Calculated properties

- BaPtSb (space group P-6m2), (11-20) surface, 6.9 Å film: DFT-PBE surface energy σ 0.73 J/m²
- Hf2Se3S (space group Cm): DFT (LDA) (remark: doubtful: the gap is so narrow that the bands may be inverted) directionally averaged hole effective mass (harmonic mean) 0.301 mₑ
- SnGe3Si2N8 (space group Pm), neutral N vacancy (site 4 of 8), 28-atom cell: vdW-DF2 (remark: doubtful) net spin magnetisation per cell 0.500 μB, maximum local spin moment 0.139 μB
- VCrMo2N4 (space group P-3m1, No. 164): SevenNet-0 (machine-learned potential) volume 9.4 Å^3/atom
- FePdSi2 (space group P21), (001) surface, 14.0 Å film: DFT (LDA) (remark: doubtful: it includes the strain energy of another functional's geometry) surface energy σ 2.21 J/m²
- (010)-oriented WMoSi4 surface (space group P21/m, No. 11), 6.8-Å-thick slab: PET-OMat-S (machine-learned potential) surface energy σ 2.05 J/m²
- Mn3Sn (space group P63/mmc), (0001) surface, 4.2 Å film: DFT-PBEsol mean nearest-neighbour distance 2.542 angstrom, slab thickness d between the centres of the outermost atoms 2.991 angstrom, minimum nearest-neighbour distance 2.475 angstrom
- TaSi (space group Fm-3m): DFT-PBE volume 17.1 Å^3/atom